DFT results

Compound  Case  Functional  Remark  ¹⁷O quadrupole coupling constant (C_Q) [MHz]
amorphous InGaZnO4  O atom (bonded to 1 Ga and 3 Zn; 2.89 Å from the defect) at an O vacancy (charge +2; the missing O was bonded to 1 Ga and 2 Zn; nearest metals Zn at 2.0 Å, Zn at 2.0 Å, Ga at 2.6 Å, Ga at 2.9 Å and In at 3.7 Å)  LAK on r²SCAN geometries  such values missed their lab check; a learned potential made the glass; includes a lasting rearrangement of the glass  -1.83